DFT results

single Cu atom adsorbed on a pseudomorphic Mo bilayer on Ru(0001) by transition-state theory on PBEsol (remark: not checked against measurements; the search for paths was incomplete; a lower route may have been missed; the adatom is partly embedded, or the surface buckles under it; probably depends on the cell's size; the added element's arrangement is assumed; the prefactor is assumed, and may be tenfold off) => single-path hopping rate in the most favourable direction at 25 °C 29000 s⁻¹, single-path hopping rate in the most favourable direction at 100 °C 1.7e+06 s⁻¹, single-path hopping rate in the most favourable direction at 250 °C 1.9e+08 s⁻¹, single-path hopping rate in the most favourable direction at 400 °C 2.9e+09 s⁻¹
single Cr atom adsorbed on the pristine β-Mo2N(001) surface by transition-state theory on rev-vdW-DF2 (remark: the same calculation in r2SCAN+rVV10 missed its lab check on barriers) => single-path hopping rate in the most favourable direction at 25 °C 4100 s⁻¹, single-path hopping rate in the most favourable direction at 100 °C 240000 s⁻¹, single-path hopping rate in the most favourable direction at 250 °C 2.4e+07 s⁻¹, single-path hopping rate in the most favourable direction at 400 °C 3.2e+08 s⁻¹
individual O atom on the (211) surface of W by transition-state theory on RPBE with PBEsol's prefactor (remark: the same calculation in r2SCAN+rVV10 missed its lab check on barriers) => single-path hopping rate in the most favourable direction at 25 °C 0.26 s⁻¹, single-path hopping rate in the most favourable direction at 100 °C 140 s⁻¹, single-path hopping rate in the most favourable direction at 250 °C 190000 s⁻¹, single-path hopping rate in the most favourable direction at 400 °C 1e+07 s⁻¹
a single Mn adatom on Cu(100) under 3% of biaxial tension by transition-state theory on PBEsol with r2SCAN+rVV10's prefactor (remark: not checked against measurements) => single-path hopping rate in the most favourable direction at 25 °C 950 s⁻¹, single-path hopping rate in the most favourable direction at 100 °C 79000 s⁻¹, single-path hopping rate in the most favourable direction at 250 °C 1.2e+07 s⁻¹, single-path hopping rate in the most favourable direction at 400 °C 2e+08 s⁻¹
individual Zr atom on the (0001) surface of Ti by transition-state theory on PBEsol (remark: the same calculation in r2SCAN+rVV10 missed its lab check on barriers; the program warned about an electronic state) => single-path hopping rate in the most favourable direction at 25 °C 2.3e+10 s⁻¹
single antimony adatom on a bare GaN(10-10) surface by transition-state theory on PBEsol with r2SCAN+rVV10's prefactor (remark: the same calculation in r2SCAN+rVV10 missed its lab check on barriers) => single-path hopping rate in the most favourable direction at 25 °C 0.90 s⁻¹, single-path hopping rate in the most favourable direction at 100 °C 290 s⁻¹, single-path hopping rate in the most favourable direction at 250 °C 200000 s⁻¹, single-path hopping rate in the most favourable direction at 400 °C 7.8e+06 s⁻¹
a single Pb adatom on Al(100) by transition-state theory on RPBE with r2SCAN+rVV10's prefactor (remark: the same calculation in r2SCAN+rVV10 missed its lab check on barriers) => single-path hopping rate in the most favourable direction at 25 °C 26000 s⁻¹, single-path hopping rate in the most favourable direction at 100 °C 920000 s⁻¹, single-path hopping rate in the most favourable direction at 250 °C 5.5e+07 s⁻¹, single-path hopping rate in the most favourable direction at 400 °C 5.3e+08 s⁻¹
single palladium adatom on a bare GaAs(110) surface by transition-state theory on rev-vdW-DF2 with r2SCAN+rVV10's prefactor (remark: the same calculation in r2SCAN+rVV10 missed its lab check on barriers; it lies within the top layers, so is no ordinary adatom) => single-path hopping rate in the most favourable direction at 25 °C 31000 s⁻¹, single-path hopping rate in the most favourable direction at 100 °C 1.1e+06 s⁻¹, single-path hopping rate in the most favourable direction at 250 °C 6.7e+07 s⁻¹, single-path hopping rate in the most favourable direction at 400 °C 6.4e+08 s⁻¹